A C atom (in C5HF6O2; bonded to H and 2 C) of reacted hexafluoroacetylacetone (enol) (split into C5HF6O2 (on Mg) and H (on O)) on clean MgO(100) slab (adsorbate coverage of 0.71 per nm²) was studied in r²SCAN ΔSCF on r²SCAN+rVV10 geometries (remark: not checked against measurements; other products may be lower), where its initial-state part of the C 1s shift (relative to C bonded to H and 2 C in gaseous Hhfac) equals -1.11 eV.
gaseous AsH2(OSiMe3) (name: (trimethylsiloxy)arsine) was studied in G0W0@ωB97X-D3(BJ)//ωB97X-D3(BJ) (remark: not checked against measurements), where its electron binding energy of occupied level 12, numbered downward from the highest with degenerate levels taken together equals 20.3 eV, its electron binding energy of occupied level 13, numbered downward from the highest with degenerate levels taken together equals 22.1 eV, its electron binding energy of occupied level 14, numbered downward from the highest with degenerate levels taken together equals 23.0 eV and its electron binding energy of occupied level 15, numbered downward from the highest with degenerate levels taken together equals 30.0 eV.
Within r2SCAN meta-GGA, B on Ga's site next to interstitial N in wurtzite GaN (P63mc) (charge +3, Cs symmetry, local vibrational mode: the 10th highest of 13, in a phonon gap) (remark: its lab check passed, but had no case like this) is found to have a harm. freq. of 399 cm⁻¹, an ω_harm (defect B: ¹¹B → ¹⁰B) of 403 cm⁻¹ and a harmonic LVM frequency for ¹⁵N instead of ¹⁴N at one nitrogen located 1.45 Å from the defect boron of 394 cm⁻¹.
An In atom (bonded to 6 O at 2.10 to 2.22 Å) in indium zinc oxide (amorphous, 5 In per 1 Zn) (undefected host, quenched structure no. 3) was studied in LAK on r²SCAN geometries (remark: such values missed their lab check, which had only other elements; a learned potential made the glass), where its C_Q(¹¹⁵In) equals -146 MHz.
the elementary step H₂O* → OH* + H* on D0₂₃-type ZrAl₃(110) with Al termination was studied in rev-vdW-DF2 (remark: not checked against measurements), where its reaction energy with each species adsorbed separately equals -1.37 eV.
the reaction HCOOH* → CHOH* + O* on Ru(0001) precovered with 1.3 COD per nm² (1.59 nm² cell, cod: 1,5-cyclooctadiene) was studied in RPBE//rev-vdW-DF2 (remark: an adsorbed state may be short-lived), where its activation barrier for the back reaction starting from separately adsorbed products equals 0.91 eV.
Within rev-vdW-DF2//r²SCAN+rVV10, MgCp2 adsorbed on amorphous HfO2 with 6.7 F per nm² (coverage 0.84 × 10¹⁴ cm⁻², molecular state) (remark: not checked against measurements; partly dissociated, with a bond stretched by over 18%; one small patch, and a learned potential made the glass; the surface is metastable, as it has a lower form; a bond of the surface opens) is found to have an adsorption energy (negative if bound) of -1.18 eV.
Within HSE06 hybrid DFT, a complex of boron replacing silicon and scandium replacing silicon in 4H-SiC (4H polytype, charge -1, spin 1/2, on the hexagonal site of Si and the quasi-cubic site of Si, about Cs symmetry, nucleus: Sc with 5 C at 2.09 to 2.81 Å, part of the defect, 2.15 Å from the atom with the most spin) (remark: transition-metal guests' couplings missed their lab check) is found to have a smallest-magnitude principal value of the ⁴⁵Sc hyperfine tensor of 69.5 MHz, an intermediate-magnitude principal value of the ⁴⁵Sc hyperfine tensor of 72.1 MHz, a largest-magnitude principal value of the ⁴⁵Sc hyperfine tensor of 166 MHz and a ⁴⁵Sc contact hyperfine coupling due to core spin polarization of -15.2 MHz.